At the rev-vdW-DF2//r²SCAN+rVV10 level, the etch step (*O)SiF3 + HF(g) → *OH + SiF4(g) (HF breaking the last Si-O back bond; once the site has reacted with 1 HF) on a-SiO₂ surface, OH coverage 4.1 nm⁻² (initial bond lengths at one Si site: Si–F 1.56, 1.57, 1.57 Å, Si–O 1.59 Å, cell area 1.45 nm²) (remark: not checked against measurements; one patch of a glass that a learned potential made; one site of one small amorphous model; the surface is metastable, as it has a lower form) shows a ΔE_ads before reaction (negative if bound) of -0.69 eV, a ΔE_r from isolated reactants to desorbed products of -0.10 eV, an energy of the separated products relative to the separated reactants, at the most favourable site found of -0.22 eV, an E(adsorbed products) − E(separated reactants) of -0.33 eV and an energy of the desorbed gaseous product relative to its adsorbed state of 0.22 eV.
According to B3LYP-D4/C-PCM, the second transition state in the aqueous cleavage of the Si-Cl bond of Si(OH)3-Cl by water (3 further explicit waters, in pure water, associative path; at this point: Si-Cl breaks) has a Si–Cl distance to the leaving group of 2.668 Å and a modulus of the imaginary frequency ω_i of 96 cm⁻¹.
At the HSE06 level, interstitial O in amorphous InGaZnO4 of low density (5.53 g/cm³) (at a site where it rests at charge 0 as a peroxide ion, with O bonded to Zn at 1.98 Å, In at 2.17 Å, and O bonded to Ga at 1.99 Å, Zn at 2.05 Å, In at 2.57 Å, Fermi level at the conduction band minimum, against ½O2) (remark: a learned potential made the glass; not checked against measurements, and a related check on crystals missed; a single hole may be bound too weakly; one site in one model) shows an energy of formation for charge state -1 of 0.65 eV.
According to RPBE//rev-vdW-DF2, MoCl₃/MoSi₂(110) (tetragonal phase, Mo/Si-terminated) (remark: the same calculation in rev-vdW-DF2 missed its lab check on binding energies) has a harmonic Gibbs free energy of adsorption at 10 Pa and 200 °C of -1.67 eV, a harmonic Gibbs free energy of adsorption at 10 Pa and 300 °C of -1.38 eV and a harmonic Gibbs free energy of adsorption at 10 Pa and 400 °C of -1.10 eV.
At the HSE06 level, a Si dangling bond (backed by two N and one O) near the interface of Si2N2O on Si(001) (3.5 Å into the amorphous Si2N2O from interface 1, total charge +1, reaction: among the atoms of Si-H + H on an anion, a step that breaks O-H and forms H-H) (remark: one path at one site in one model; the H2 is bound to the site; not checked against measurements) shows an E(initial) w.r.t. isolated neutral DB + gas-phase H₂ + hole at E_VBM(Si) of -0.63 eV.
According to r2SCAN, the Oᵢ defect in tungsten monocarbide in P6̄m2 (lowest-energy site, O coordinated by 3 W and 6 C, O from H₂O with H₂ as by-product) (remark: not checked against measurements) has an energy of solution ΔE_sol (ZPE not included) of 4.51 eV and an E_sol (with ZPE) of 4.35 eV.
According to r²SCAN+rVV10, (cyclopentadienyl)trimethoxohafnium adsorbed on a full inhibitor layer of bis(dimethylamino)dimethylsilane (bound by SiMe2(NMe2)2 → SiC6H17N2* + ½ H2; 1.9 per nm²), less one molecule per cell, on Ru (0001), bare (1.57 nm² surface unit cell) has a nearest-neighbor distance from the molecule's C to surface Ru of 2.17 Å, a z-position of the precursor Hf relative to the top heavy atom of the undisturbed layer of -0.5 Å and an adsorbate net charge from Bader analysis of -0.52 e.
At the ωB97M-V//ωB97X-D3(BJ) level, gas-phase elimination of the SiH₃⁻ anion from Sc(SiH₃)₃⁻ to leave Sc(SiH₃)₂ (remark: not checked against measurements) shows an E_diss at 0 K of 2.96 eV.